Computed values

Compound & Symmetry & Theory & Result \\
\hline
rhombohedral BaLa$_2$Mg$_2$In$_2$ & R-3m, no. 166 & DFT-r2SCAN & modulus of the lanthanum nuclear quadrupole coupling e²Qq/h 1.04 MHz; maximum lanthanum nuclear quadrupole resonance (NQR) frequency 0.222 MHz; principal component of the electric field gradient at the magnesium site 1.84 ×10²¹ V/m²; Mg-site field-gradient asymmetry parameter 0.00; modulus of the magnesium nuclear quadrupole coupling e²Qq/h 8.86 MHz; maximum magnesium nuclear quadrupole resonance (NQR) frequency 2.66 MHz \\
orthorhombic-I zirconium dioxide & Pbca, no. 61 & DFT-r2SCAN & Zr 4d electron count per atom (filled states) 1.7; occupied Zr 4d band center relative to the valence band maximum -3.20 eV; O 2p electron count per atom (filled states) 4.9; occupied O 2p band center relative to the valence band maximum -2.18 eV \\
Cu2AuZn & Pmm2 & DFT-r2SCAN & absorption cross section per unit volume of a small sphere in water from 400 to 700 nm 28 μm²/μm³; absorption cross section per unit volume of a small sphere in water from 700 to 1350 nm 1.0 μm²/μm³ \\
monoclinic CaFe$_2$O$_2$(AsO$_4$)$_2$ & C2/m, no. 12 & r²SCAN+U & conduction-band density-of-states effective mass 13 mₑ; N$_c$ at room temperature 1.2e+21 cm^-3; ΔE to next CB (same spin) 0.00 eV; valence-band hole effective mass 2.9 mₑ; m$_{dh}$* 3.3 mₑ; effective DOS N$_v$ (T = 300 K) 1.5e+20 cm^-3 \\
monoclinic Fe$_2$SnCl$_8$ & C2/m, no. 12 & r²SCAN+U+rVV10 & heat of formation -1.02 eV atom⁻¹ \\
perovskite KCuF3 & I4/mcm & DFT-r2SCAN & conduction-band density-of-states effective mass 7.9 mₑ; N$_c$ at room temperature 5.6e+20 cm^-3; ΔE to next CB (same spin) 0.00 eV; valence-band hole effective mass 3.2 mₑ; m$_{dh}$* 11 mₑ; effective DOS N$_v$ (T = 300 K) 9.4e+20 cm^-3 \\
rhombohedral Ag$_3$Sc$_3$ZrS$_8$ & R-3m, no. 166 & DFT-r2SCAN & Zr–S nearest-neighbor distance 2.58 angstrom; Sc–S nearest-neighbor distance 2.59 angstrom; Ag–S nearest-neighbor distance 2.78 angstrom \\
LiRa2Fe2N3 & C2/c & r²SCAN with spin–orbit coupling & Fe orbital magnetic moment (spin quantization axis along [1 0 −0.36]) 0.041 μB; orbital moment μ$_L$ of Fe for b-axis magnetisation 0.042 μB \\
tetragonal Ba$_2$SrMg$_3$ & P4/mmm, no. 123 & DFT-r2SCAN & wavelength at the reflectance minimum 690 nm; R at the reflectance dip 49 % \\
orthorhombic CsIn$_3$O$_5$ & Pnma, no. 62 & DFT-r2SCAN & elastic shear modulus 34.6 GPa; E-modulus 91.8 GPa; negative ratio of transverse to axial strain 0.33; density 6.56 g/cm3; bulk modulus 85.7 GPa; universal elastic anisotropy (A$_U$) 0.64 \\
Sc6Ru5Zn & Immm & DFT-r2SCAN & ⟨ε$_2$^inter⟩ (800–2500 nm) 35 \\
monoclinic Ca$_2$InBiSb & P2$_1$/m, no. 11 & r²SCAN+rVV10 & interband ε$_2$ at 0.5 eV 35; interband ε$_2$ at 0.75 eV 20; interband ε$_2$ at 1 eV 12; interband ε$_2$ at 1.25 eV 8.9; interband ε$_2$ at 1.5 eV 7.4; interband ε$_2$ at 2 eV 8.6 \\
Li₄Sc₃US₈ & R3̄m & DFT-r2SCAN & average QTAIM charge of Li 0.91 e; average QTAIM charge of Sc 1.85 e; average QTAIM charge of U 1.98 e; average QTAIM charge of S -1.39 e \\
BaIr2Al3 & Cmcm & DFT-r2SCAN & bare intraband plasma frequency ħω_p 3.26 eV; lowest unscreened intraband plasma energy over electric-field directions 2.87 eV; lowest bulk plasmon energy 13.47 eV; LSPR quality factor −ε′/ε″ (λ = 633 nm) 0.40; solar absorptance of an opaque sample 44 %; luminous transmittance of a 10 nm thick film 39 % \\
ScPd2Al3 & P6/mmm & DFT-r2SCAN & lightness (L*) 69; CIELAB a* (+ red, − green) 7; CIELAB yellow-blue coordinate b* -2; C*$_{ab}$ 7 \\
rhombohedral Li$_3$Pd$_3$Al$_2$ & R3m, no. 160 & DFT-r2SCAN & heat of formation -0.67 eV atom⁻¹ \\
tetragonal YCo$_2$Sb$_2$ & I4/mmm, no. 139 & DFT-r2SCAN & ω$_p$ 4.01 eV; root-mean-square Fermi velocity 5.72 ×10⁵ m/s; resistivity–mean free path product (ρλ) 18.3 ×10⁻¹⁶ Ω m²; minimum unscreened plasma frequency 3.65 eV; largest principal plasma frequency 4.65 eV; electrical resistivity times electron mean free path (ρ·λ) for transport along the best axis 13.3 ×10⁻¹⁶ Ω m² \\
tetragonal V$_5$Mo$_4$Au & P4/mmm, no. 123 & DFT-r2SCAN & interband ε$_2$ at 0.5 eV 106; interband ε$_2$ at 0.75 eV 79; interband ε$_2$ at 1 eV 70; interband ε$_2$ at 1.25 eV 53; interband ε$_2$ at 1.5 eV 37; interband ε$_2$ at 2 eV 28 \\
Rb2IrBr2Cl4 & I4/mmm & r²SCAN+rVV10 & hyperbolic bandwidth 0.00 eV; ⟨ε$_2$^inter⟩ (800–2500 nm) 0.43 \\
monoclinic Na$_2$Cr$_2$TiTe$_6$ & C2/m, no. 12 & r²SCAN+rVV10 & average volume per atom 27.7 Å^3/atom \\
triclinic MnInCr$_2$O$_6$ & P1, no. 1 & r²SCAN+U & energy separation to the next valence band of the same spin 0.44 eV \\
La2Rh4PdSb3 & P-4m2 & DFT-r2SCAN & average QTAIM charge of La 1.60 e; average QTAIM charge of Rh -0.72 e; average QTAIM charge of Pd -0.43 e; average QTAIM charge of Sb 0.04 e \\
triclinic YZr$_4$O$_9$ & P1, no. 1 & DFT-HSE06 & calculated electronic band gap 0.96 eV \\
monoclinic C$_8$H$_6$Br$_2$O$_2$ & P2$_1$/c, no. 14 & r²SCAN+rVV10 & ΔE$_{hull}$ 226 meV/atom; cohesive energy (E$_{coh}$) 4.92 eV atom⁻¹; density 2.28 g/cm3 \\
orthorhombic CaMnGa$_4$ & Pmma, no. 51 & DFT-r2SCAN & elastic modulus c$_{44}$ 46.0 GPa; elastic modulus c$_{55}$ 36.4 GPa; elastic modulus c$_{66}$ 47.0 GPa \\
monoclinic FeCuSb$_4$ & P2/m, no. 10 & DFT-r2SCAN & DOS at E$_F$ with SOC 0.43 per eV per atom \\
tetragonal Mg$_2$Rh$_5$SnSi$_2$ & P4/mbm, no. 127 & DFT-r2SCAN & interband ε$_2$ at 3 eV 10; interband ε$_2$ at 5 eV 8.0 \\
monoclinic Fr$_5$TlF$_6$ & C2/m, no. 12 & DFT-r2SCAN & ΔE$_{hull}$ 22 meV/atom; density 7.11 g/cm3; formation energy with SOC -2.584 eV atom⁻¹ \\
tetragonal Cs$_2$TlPaF$_8$ & I-4m2, no. 119 & DFT-r2SCAN & valence-band separation E$_{v1}$ − E$_{v2}$ 0.72 eV \\
monoclinic Ba$_2$SrNbO$_6$ & C2/m, no. 12 & DFT-r2SCAN & average QTAIM charge of Ba 1.59 e; average QTAIM charge of Sr 1.59 e; average QTAIM charge of Nb 2.86 e; average QTAIM charge of O -1.27 e \\
monoclinic La$_2$RuZn$_2$ & C2/m, no. 12 & DFT-r2SCAN & ε$_1$ at 633 nm -4.1; imaginary part of the relative permittivity at 633 nm 22 \\
C10H12IN3 & P-1 & r²SCAN+rVV10 & C–H nearest-neighbor distance 1.08 angstrom; distance between nearest nitrogen atoms 1.31 angstrom; C–N nearest-neighbor distance 1.37 angstrom; H–I nearest-neighbor distance 2.90 angstrom \\